Calculated properties

bare W(110) surface, reaction Mo(MeCp)(CO)2(NO) → O* + C8H7MoNO2* (Mo(MeCp)(CO)2(NO) = dicarbonyl(methylcyclopentadienyl)(nitrosyl)molybdenum) at a full inhibitor layer of butanethiol (bound by BuSH → C4H9* + S* + ½ H2; 2.7 per nm²), less one molecule per cell,, surface cell area 1.48 nm², p = 10 Pa
functional: transition-state theory on r2SCAN+rVV10
remark: not checked against measurements; an upper limit; with estimated vibrations
log10 of the probability of reaction per gas-surface collision at 250 °C: 0.0

clean TiN(100) surface, reaction Ru(chd)(CO)3 → C9H7O3Ru* + H* (by C-H scission, on the surface's metal atoms; Ru(chd)(CO)3 = tricarbonyl(1,3-cyclohexadiene)ruthenium) at a full inhibitor layer of acetylacetone (enol) (bound by Hacac → C5H7O2* + ½ H2; 3.4 per nm²), less one molecule per cell,, surface cell area 1.78 nm², p = 10 Pa
functional: transition-state theory on rev-vdW-DF2//r2SCAN+rVV10
remark: not checked against measurements; from a constrained structure, not a true saddle; with estimated vibrations
log10 of the probability of reaction per gas-surface collision at 250 °C: -23.7

bare Mo(110) surface, reaction Mo(PhEt)2 → C16H19Mo* + H* (by C-H scission; Mo(PhEt)2 = bis(ethylbenzene)molybdenum) at a full inhibitor layer of (dimethylamino)trimethylsilane (bound by SiMe3(NMe2) → SiC5H14N* + ½ H2; 2.0 per nm²), surface cell area 1.54 nm², p = 10 Pa
functional: transition-state theory on optB88-vdW//r2SCAN+rVV10
remark: not checked against measurements; a structure isn't fully relaxed; an unconfirmed saddle; with estimated vibrations
log10 of the probability of reaction per gas-surface collision at 250 °C: -9.2

amorphous Al2O3 with 7.2 OH per nm², reaction O-H* + Hf(NMe2)4 → O-Hf(NMe2)3* + HNMe2 (Hf(NMe2)4 = tetrakis(dimethylamido)hafnium) at a full inhibitor layer of bis(dimethylamino)dimethylsilane (bound by SiMe2(NMe2)2 + H* → SiC4H12N* + C2H7N; 1.8 per nm²), less one molecule per cell,, 1.11 nm² cell, gas at 10 Pa
functional: transition-state theory on rev-vdW-DF2//r2SCAN+rVV10
remark: not checked against measurements; one patch of a glass that a learned potential made; the slab has a lower form; with estimated vibrations
log10 of the probability of reaction per gas-surface collision at 250 °C: 0.0

amorphous TiO2 with 4.1 OH per nm², reaction [C2H5O]* + MoO2Cl2 → Cl* + [C2H5O]MoO2Cl at a full inhibitor layer of ethanol (bound by EtOH + OH* → C2H5O* + H2O; 4.1 per nm²), 1.46 nm² cell, gas at 10 Pa
functional: transition-state theory on rev-vdW-DF2//r2SCAN+rVV10
remark: not checked against measurements; no saddle was found; one patch of a glass that a learned potential made; the products lie above the transition state; with estimated vibrations
log10 of the probability of reaction per gas-surface collision at 400 °C: -0.1

bare Ru(0001) surface, reaction SiH3(nBu) → SiH2(nBu)* + H* (SiH3(nBu) = butylsilane), surface cell area 1.01 nm², p = 10 Pa
functional: transition-state theory on r2SCAN+rVV10
remark: this method missed its lab check on sticking probabilities; an upper limit; no saddle was found
log10 of the probability of reaction per gas-surface collision at 250 °C: 0.0